DFT (PBEsol) run on Ar at the coincidence interface of Cu(111) with Ru(0001), one solute atom per 0.72 nm², matched at 13:12 surface cells, rotated by 16.1°, Ru strained by -2.7% and -2.7% (remark: not checked against measurements; an idealized interface, with no sites tried inside the Ru) finished: lowest segregation energy, referenced to a substitutional site in bulk Cu (negative values favour segregation) = -0.51 eV